Calculated properties

We ran PBEsol on Al3InAsBi3 (Pmm2) and found that its mean atomic volume is 30.9 Å3/atom.

When the calcium molybdenum oxide CaMo₂O₅ (P2₁/m, monoclinic) (+1.5% equibiaxial strain in (100)) is calculated with PET-MAD-S 1.6 (machine-learned potential), the mean atomic volume is 13.1 Å3/atom.

When In₂BiSbSe₄ (P2/m, monoclinic) (-1.6% equibiaxial strain in (001)) is calculated with PET-OMAD-S (machine-learned potential) (remark: without LO-TO splitting), the highest Γ-point phonon frequency is 153 cm^-1.

We ran PBEsol on TlGeSbCl₆ (P312, trigonal) (remark: without LO-TO splitting) and found that its highest Γ-point phonon frequency is 241 cm^-1.

We ran r2SCAN on the lanthanum gold copper germanide La₂AuCuGe₂ (P3m1, trigonal) and found that its mean atomic volume is 23.1 Å3/atom.

When the silver lithium iodide Ag₄LiI₅ (R3̄m, rhombohedral) is calculated with HISS+SOC, the theoretical band gap is 2.34 eV.

When intermetallic YCo₄Ga (F4̄3m, cubic) (-2% [001] uniaxial strain) is calculated with HSE06 (remark: without LO-TO splitting), the highest Γ-point phonon frequency is 307 cm^-1.

We ran PET-OMat-S (machine-learned potential) on L12 Mg₃In (remark: without LO-TO splitting) and found that its highest Γ-point phonon frequency is 226 cm^-1.